crystal & symmetry & method & remark & heat of formation [eV atom⁻¹] \\
\hline
Ni$_2$CuZn & C2/m, no. 12 & RPA@PBEsol & doubtful: it includes the strain energy of another functional's geometry & -0.09 \\